Calculated properties

Within HSE06 on r²SCAN geometries (VASP), Ga-site Sb at the (111) ISF in gallium phosphide (F-43m) (charge 0) (remark: not checked against measurements) is found to have a segregation energy (on the site nearest the fault plane, negative if bound) of -0.264 eV.